Calculated properties

Sr2CuGaO3S in P4/nmm
functional: r²SCAN
vibrational free energy (50 K): 46 meV/atom
vibrational free energy (100 K): 44 meV/atom
vibrational free energy (200 K): 30 meV/atom
vibrational free energy (298 K): 6 meV/atom
vibrational free energy (600 K): -106 meV/atom
vibrational free energy (1000 K): -312 meV/atom

ordered CrSI0.5Br0.5 in No. 25
functional: r2SCAN+rVV10
remark: without LO-TO splitting
highest zone-center phonon frequency: 367 cm⁻¹

AgCuGeHgS4 in No. 82
functional: HSE06 + SOC
undoped Seebeck coefficient (600 K): -584 μV/K
undoped Seebeck coefficient (900 K): -375 μV/K

C5H5N2NaO4 in No. 2, valence-band holes
functional: HSE06 + SOC
highest power factor over relaxation time (300 K): 4.5 ×10¹⁰ W/(m K² s)
highest power factor over relaxation time (600 K): 7.5 ×10¹⁰ W/(m K² s)
highest power factor over relaxation time (900 K): 10 ×10¹⁰ W/(m K² s)